PBEsol+D3(BJ) gives the (10-10) surface plane of Bi1 K1 Te2 [R-3m] (film thickness 7.8 Å) (remark: doubtful: it includes the strain energy of another functional's geometry) a surface energy σ of 0.63 J m-2. r2SCAN predicts that the (110) surface plane of Au2 Y3 Zn1 [P4/mmm] (film thickness 10.1 Å) has a surface energy σ of 1.09 J m-2. PBEsol gives the (100) surface of In3Al2P3As2 [Imm2] (6.1 Å film) a surface energy σ of 0.76 J m-2. HSEsol gives the (010) surface plane of As2 Au3 La1 [P-1] (film thickness 14.1 Å) (remark: doubtful: it includes the strain energy of another functional's geometry) a surface energy σ of 0.51 J m-2. PET-OMat-S (machine-learned potential) predicts that the (101) surface plane of Nb2 Si1 [I4/mcm] (film thickness 3.9 Å) has a surface energy σ of 2.23 J m-2. HSEsol predicts that the (100) surface plane of As4 Ge1 Sn1 Zn2 [I-4] (film thickness 8.6 Å) (remark: doubtful: it includes the strain energy of another functional's geometry) has a surface energy σ of 0.96 J m-2. HSE06 predicts that the (010) surface plane of S1 Se1 Zr1 [Pnma] (film thickness 5.8 Å) has a surface energy σ of 0.89 J m-2. r2SCAN predicts that the (110) surface plane of Ca3 Sr1 Zn2 [P4mm] (film thickness 5.3 Å) has a surface energy σ of 0.56 J m-2. PBEsol+SOC gives the (001) surface of Co2Pt [I41/amd] (5.5 Å film) a surface energy σ of 2.40 J m-2. r2SCAN predicts that the (11-20) surface of HgZn4SeTe4 [R3m] (8.6 Å film) has a surface energy σ of 0.22 J m-2. HSE06 gives the (11-20) surface plane of Co1 Cu2 Ni1 [P-6m2] (film thickness 7.4 Å) (remark: doubtful: it includes the strain energy of another functional's geometry) a surface energy σ of 1.40 J m-2. r2SCAN predicts that the (001) surface plane of Mg1 O6 V2 [C2/c] (film thickness 10.8 Å) has a surface energy σ of 0.91 J m-2. r2SCAN predicts that the (001) surface plane of Ca1 Ni4 Si2 [P42/mnm] (film thickness 9.0 Å) has a surface energy σ of 1.97 J m-2. optB86b-vdW predicts that the (100) surface plane of Al3 Pd1 Sr1 [I4mm] (film thickness 13.0 Å) (remark: doubtful: it includes the strain energy of another functional's geometry) has a surface energy σ of 1.19 J m-2. PBEsol predicts that the (110) surface plane of Mo1 Nb8 [I4/mmm] (film thickness 13.8 Å) has a surface energy σ of 2.36 J m-2. HSE06 predicts that the (10-10) surface plane of Ge3 La2 Zn6 [P-62m] (film thickness 13.2 Å) (remark: doubtful: it includes the strain energy of another functional's geometry) has a surface energy σ of 1.12 J m-2. r2SCAN+SOC predicts that the (010) surface plane of Al1 Hf1 Rh1 [Pnma] (film thickness 8.5 Å) (remark: doubtful: it includes the strain energy of another functional's geometry) has a surface energy σ of 2.01 J m-2. PET-OMat-S (machine-learned potential) predicts that the (110) surface plane of La2 Ni1 Sn4 [Amm2] (film thickness 8.0 Å) has a surface energy σ of 0.83 J m-2. SevenNet-0+D3(BJ) (machine-learned potential) predicts that the (11-20) surface plane of Gd1 K1 Te2 [R-3m] (film thickness 8.9 Å) has a surface energy σ of 0.65 J m-2. r2SCAN predicts that the (10-11) surface plane of Al1 Si2 Y1 [P-3m1] (film thickness 16.9 Å) has a surface energy σ of 1.42 J m-2. PET-OMat-S (machine-learned potential) predicts that the (010) surface of Cr5NiS8 [P-1] (10.3 Å film) (remark: not the ground state) has a surface energy σ of 1.16 J m-2. HISS predicts that the (11-20) surface of HfTaCN [R-3m] (6.3 Å film) (remark: doubtful: it includes the strain energy of another functional's geometry) has a surface energy σ of 3.37 J m-2. HSE06 gives the (010) surface plane of Pb4 S1 Se4 Sn1 [C2/m] (film thickness 8.5 Å) (remark: doubtful: it includes the strain energy of another functional's geometry) a surface energy σ of 0.22 J m-2. PET-OMAD-S (machine-learned potential) gives the (010) surface plane of Ta4 W3 [Cm] (film thickness 8.0 Å) a surface energy σ of 3.44 J m-2. SevenNet-l3i5 (machine-learned potential) predicts that the (110) surface of Sc3GaO [Cmcm] (9.5 Å film) has a surface energy σ of 0.84 J m-2. r2SCAN gives the (010) surface plane of Pd1 Se1 Te1 [P21/m] (film thickness 9.8 Å) a surface energy σ of 0.68 J m-2. LAK predicts that the (11-20) surface plane of Al1 As1 Cd1 Se1 [R3m] (film thickness 8.2 Å) (remark: doubtful: it includes the strain energy of another functional's geometry) has a surface energy σ of 0.54 J m-2. SG4 gives the (100) surface plane of Al1 As1 In1 Sb1 [Pmn21] (film thickness 6.5 Å) (remark: doubtful: it includes the strain energy of another functional's geometry) a surface energy σ of 0.53 J m-2. MACE-MPA-0 (machine-learned potential) gives the (110) surface plane of arsenopyrite-type FeAsSe (film thickness 11.8 Å) a surface energy σ of 1.27 J m-2. optB88-vdW gives the (10-10) surface of Y3PtGa3Sn2 [P-62m] (6.3 Å film) (remark: doubtful: it includes the strain energy of another functional's geometry) a surface energy σ of 0.85 J m-2. TM gives the (11-20) surface plane of As1 Au1 Ca1 [P63mc] (film thickness 4.4 Å) (remark: doubtful: it includes the strain energy of another functional's geometry) a surface energy σ of 0.99 J m-2. PBEsol predicts that the (110) surface plane of Ag1 Pt4 Zn5 [P4/mmm] (film thickness 8.0 Å) has a surface energy σ of 1.72 J m-2.